First-principles data

Sc2HfGa (space group P4/mmm), (110) surface, 4.5 Å film by PBEsol -> γ_surf 1.36 J m-2
(110) Au2Cu3 surface (space group No. 139), 8.6 Å film by r²SCAN -> γ_surf 1.15 J m-2 [experiment: Cu0.6Au0.4 (alloy): mean surface energy = 0.93 J/m² (1123 K)]
(11-20) LuPtP surface (space group No. 187), 8.1 Å film by r2SCAN+SOC -> γ_surf 1.56 J m-2
(11-20) LaIrZn surface (space group No. 187), 8.6 Å film by PBEsol -> γ_surf 1.13 J m-2
(110) Sc3In2Te6 surface (space group No. 12), 5.9 Å film by SevenNet-l3i5 (machine-learned potential) -> γ_surf 0.33 J m-2
(101) YSc2Pd3 surface (space group No. 123), 9.4 Å film by r²SCAN -> γ_surf 1.51 J m-2
(11-20) Cd3Zn2SSe4 surface (space group No. 160), 6.2 Å film by optPBE-vdW (remark: doubtful: it includes the strain energy of another functional's geometry) -> γ_surf 0.43 J m-2
(111) Sc6Sn2N surface (space group No. 225), 20.5 Å film by vdW-DF3-opt2 (remark: doubtful: it includes the strain energy of another functional's geometry) -> γ_surf 1.30 J m-2
Ga2AlBAs4 (space group R3m), (11-20) surface, 7.7 Å film by LDA (remark: doubtful: it includes the strain energy of another functional's geometry) -> γ_surf 0.71 J m-2
(10-10) Ti2CuAl3 surface (space group No. 194), 13.3 Å film by r2SCAN+D3(BJ) (remark: doubtful: it includes the strain energy of another functional's geometry) -> γ_surf 2.18 J m-2
K2PdS2 (space group Immm), (100) surface, 7.2 Å film by r²SCAN -> γ_surf 0.86 J m-2
K2CdSbH (space group P21/m), (010) surface, 4.8 Å film by PBEsol -> γ_surf 0.31 J m-2
(110) Pt surface (space group No. 139), 16.6 Å film by WC (remark: doubtful: it includes the strain energy of another functional's geometry) -> γ_surf 1.72 J m-2 [experiment: Pt (Fm-3m): mean surface energy = 2.28 J/m² (solid at melting point)]
(110) Sc2Cu2Sn surface (space group No. 65), 15.8 Å film by SevenNet-0 (machine-learned potential) -> γ_surf 1.24 J m-2
(001) RhNbO4 surface (space group No. 13), 12.8 Å film by MACE-MPA-0 (machine-learned potential) -> γ_surf 0.99 J m-2
(100) CoCuAl surface (space group No. 11), 11.5 Å film by HSE06 (remark: doubtful: it includes the strain energy of another functional's geometry) -> γ_surf 1.77 J m-2
(110) Zr2Ru3PdSi3 surface (space group No. 38), 3.5 Å film by WC (remark: doubtful: it includes the strain energy of another functional's geometry) -> γ_surf 2.45 J m-2
(100) SrRh2Ga2 surface (space group No. 129), 8.7 Å film by r²SCAN -> γ_surf 1.22 J m-2
(010) In4AlAs3Sb2 surface (space group No. 8), 4.4 Å film by r²SCAN -> γ_surf 0.44 J m-2
(100) La2Rh2Bi surface (space group No. 127), 7.7 Å film by PBEsol -> γ_surf 1.03 J m-2
(100) CdC4N2H4Cl2 surface (space group No. 12), 5.8 Å film by PBEsol -> γ_surf 0.06 J m-2
Ta3AsP2 (space group P-6m2), (11-20) surface, 9.9 Å film by PBEsol -> γ_surf 2.70 J m-2
V5Mo4Rh (space group P4/mmm), (101) surface, 8.9 Å film by HSE06 (remark: doubtful: it includes the strain energy of another functional's geometry) -> γ_surf 3.15 J m-2
(110) Ir3CoSi2 surface (space group No. 26), 6.9 Å film by PBEsol -> γ_surf 2.56 J m-2